Calculated properties

With ωB97M-V//ωB97X-D3(BJ), we obtain for dissociative ionization of gaseous InH₃(CO) by electron impact to give InH₃ + CO⁺ + 2 e⁻ (remark: not checked against measurements) an Eth (thermochemical, 0 K) of 14.43 eV. With ωB97M-V//ωB97X-D3(BJ), we obtain for the gas-phase dissociative ionization e⁻ + InF3(NHMe2) → InF3⁺ + HNMe2 + 2 e⁻ (remark: not checked against measurements) an Eth (thermochemical, 0 K) of 14.60 eV. Calculations on the gas-phase dissociative electron attachment e⁻ + YCl2(OMe) → YCl(OMe) + Cl⁻ with PBE0-D3(BJ)//ωB97X-D3(BJ) (remark: not checked against measurements) yield an Eth (thermochemical, 0 K) of 1.69 eV. Calculations on the gas-phase dissociative electron attachment e⁻ + GeCl2(OMe2) → GeCl(OMe2) + Cl⁻ with ωB97M-V//ωB97X-D3(BJ) (remark: not checked against measurements) yield an Eth (thermochemical, 0 K) of 0.57 eV. With r2SCAN-D4//ωB97X-D3(BJ), we obtain for the gas-phase ion-pair formation e⁻ + RhCp(CO)2 → Rh(CO)2⁺ + Cp⁻ + e⁻ (remark: not checked against measurements; a ground state's spin is unsure) an Eth (thermochemical, 0 K) of 10.04 eV. With ωB97M-V//ωB97X-D3(BJ), we obtain for the gas-phase dissociative electron attachment e⁻ + GaMe(NMe2)2 → Ga(NMe2)2⁻ + CH3 (remark: not checked against measurements) an Eth (thermochemical, 0 K) of 1.63 eV. Calculations on the ionizing electron collision with gas-phase CH₃CF=CH₂ that yields the CH₂CFCH₂ cation, a neutral H atom and 2 free electrons (parent molecule: 2-fluoropropene) with PBE0-D3(BJ)//ωB97X-D3(BJ) yield an Eth (thermochemical, 0 K) of 12.22 eV. With CCSD(T)//ωB97X-D3(BJ), we obtain for the gas-phase dissociative electron attachment e⁻ + InH(NEtMe) → In(NEtMe) + H⁻ (remark: not checked against measurements) an Eth (thermochemical, 0 K) of 0.30 eV. With B2GP-PLYP-D3(BJ)//ωB97X-D3(BJ), we obtain for the loss of H⁻ from CO(OH)₂ on gas-phase electron attachment to leave neutral HOCO₂ (parent molecule: carbonic acid) (remark: not checked against measurements) an Eth (thermochemical, 0 K) of 4.21 eV. With CCSD(T)//ωB97X-D3(BJ), we obtain for the gas-phase electron-impact dissociative ionization e + AlCl₃(C₂H₄) → AlCl₃⁺ + C₂H₄ + 2e (remark: not checked against measurements) an Eth (thermochemical, 0 K) of 12.04 eV. With CCSD(T)//ωB97X-D3(BJ), we obtain for the gas-phase dissociative electron attachment e⁻ + Al(nPr)Cl2 → Al(nPr)Cl⁻ + Cl (remark: not checked against measurements) an Eth (thermochemical, 0 K) of 3.50 eV. With B2GP-PLYP-D3(BJ)//ωB97X-D3(BJ), we obtain for the gas-phase dissociative electron attachment e⁻ + Ti(NEtMe) → Ti + NEtMe⁻ (remark: not checked against measurements; a ground state's spin is unsure) an Eth (thermochemical, 0 K) of 2.15 eV. Calculations on the gas-phase ion-pair formation e⁻ + TiCpH3 → TiCpH2⁺ (rearranged) + H⁻ + e⁻ with PBE0-D3(BJ)//ωB97X-D3(BJ) (remark: not checked against measurements) yield an Eth (thermochemical, 0 K) of 7.91 eV. With PBE0-D3(BJ)//ωB97X-D3(BJ), we obtain for the gas-phase ion-pair formation e⁻ + MoO2Cl2 → MoO2Cl⁺ + Cl⁻ + e⁻ (remark: not checked against measurements) an Eth (thermochemical, 0 K) of 10.04 eV. With PBE0-D3(BJ)//ωB97X-D3(BJ), we obtain for the gas-phase dissociative electron attachment e⁻ + TeHEt → TeEt + H⁻ (remark: not checked against measurements) an Eth (thermochemical, 0 K) of 2.06 eV. Calculations on the electron-induced loss of a singly charged chlorine cation from gas-phase NCl₂Br leaving neutral NClBr and 2 free electrons with CCSD(T)//ωB97X-D3(BJ) (remark: not checked against measurements) yield an Eth (thermochemical, 0 K) of 14.42 eV. Calculations on the gas-phase ion-pair formation e⁻ + ZnMe(SiMe3) → Zn(SiMe3)⁺ + CH3⁻ + e⁻ with B2GP-PLYP-D3(BJ)//ωB97X-D3(BJ) (remark: not checked against measurements) yield an Eth (thermochemical, 0 K) of 8.80 eV. Calculations on the gas-phase ion-pair formation e⁻ + Nb(OMe) → Nb⁺ + OCH3⁻ + e⁻ with PBE0-D3(BJ)//ωB97X-D3(BJ) (remark: not checked against measurements; an atom's spin-orbit lowering may be too small) yield an Eth (thermochemical, 0 K) of 9.53 eV. With r2SCAN-D4//ωB97X-D3(BJ), we obtain for the gas-phase ion-pair process e⁻ + TeO(OH)₂ → TeO(OH)⁺ + OH⁻ + e⁻ (remark: not checked against measurements) an Eth (thermochemical, 0 K) of 10.21 eV. Calculations on the gas-phase dissociative ionization e⁻ + Sn(CH2SiMe3)Cl3 → Sn(CH2SiMe3)Cl2 + Cl⁺ + 2 e⁻ with ωB97M-V//ωB97X-D3(BJ) (remark: not checked against measurements) yield an Eth (thermochemical, 0 K) of 16.76 eV. With ωB97M-V//ωB97X-D3(BJ), we obtain for the gas-phase dissociative ionization e⁻ + PH2Et → PH2 + C2H5⁺ + 2 e⁻ (remark: not checked against measurements) an Eth (thermochemical, 0 K) of 10.96 eV. Calculations on the loss of Cl⁻ from InF₂Cl on gas-phase electron attachment to leave neutral InF₂ with r2SCAN-D4//ωB97X-D3(BJ) (remark: not checked against measurements) yield an Eth (thermochemical, 0 K) of -0.04 eV. With PBE0-D3(BJ)//ωB97X-D3(BJ), we obtain for the gas-phase dissociative electron attachment e⁻ + Si(allyl)F3 → SiF3 + allyl⁻ (remark: not checked against measurements) an Eth (thermochemical, 0 K) of 3.02 eV. With r2SCAN-D4//ωB97X-D3(BJ), we obtain for the gas-phase ion-pair formation e⁻ + AlCpCl2 → AlCpCl⁺ + Cl⁻ + e⁻ (remark: not checked against measurements) an Eth (thermochemical, 0 K) of 7.16 eV.